{"formula": "Y2RhSi2", "sg": "P4/mbm", "case": "(100) surface, 9.7 Å film", "xc": "PET-MAD-S 1.6 (machine-learned potential)", "specific surface energy [J/m2]": 1.63}
{"formula": "tetragonal Pd5SnSe", "sg": "P4/mmm", "xc": "DFT-r2SCAN", "DOS within ~0.4 eV of EF [states/eV per atom]": 0.540}
{"formula": "Cd4PbSn3S8", "sg": "Pmm2", "xc": "DFT-PBEsol", "cell volume per atom [Å³/atom]": 21.9}
{"formula": "rhombohedral MgRhF6", "sg": "R-3", "case": "Bi_Rh, 1 in 4", "xc": "DFT-PBEsol", "remark": "doubtful", "substitutional energy [eV]": -2.22}
{"formula": "In7Ag", "sg": "P-6m2", "xc": "vdW-DF2", "DOS within ~0.4 eV of EF [states/eV per atom]": 0.452}
{"formula": "orthorhombic HfZr3N2", "sg": "Cmmm", "case": "Mo_Hf, 1 in 4", "xc": "DFT-r2SCAN", "substitutional energy [eV]": 1.56}
{"formula": "cubic YbGa", "sg": "Pm-3m", "case": "(110) face, 10.0 Å film", "xc": "MS-PBEl", "remark": "doubtful: it includes the strain energy of another functional's geometry", "specific surface energy [J/m2]": 0.79}
{"formula": "InCl3", "case": "Y_In in a sheet, 1 in 8", "xc": "DFT-r2SCAN", "electron affinity χ [eV]": 3.99}
{"formula": "Cs2LaAgI6", "sg": "P-3m1", "case": "(10-10) surface, 21.7 Å film", "xc": "PBEsol+D3", "remark": "doubtful: it includes the strain energy of another functional's geometry", "specific surface energy [J/m2]": 0.22}
{"formula": "Yb2SnGe2", "sg": "P4/mbm", "case": "Al substituting for Ge, 1 in 12", "xc": "DFT-r2SCAN", "remark": "doubtful: the average over energy may be far from the value at the Fermi level itself, and can even change the other way", "DOS within ~0.4 eV of EF [states/eV per atom]": 4.202}
{"formula": "SrMg6Ga2", "sg": "P4/mmm", "xc": "HSE12s", "DOS within ~0.4 eV of EF [states/eV per atom]": 0.347}
{"formula": "monoclinic SnTiNb2S8", "sg": "Cm", "case": "atomically thin sheet, 2 layers", "xc": "r2SCAN+D3(BJ)", "cleavage energy [J/m2]": 0.43}